Computed values

Crystal  Space group  Method  Isochoric specific heat at 298 K [J/(g K)]
ZnIn2Se2S2  P1  r²SCAN+rVV10  0.315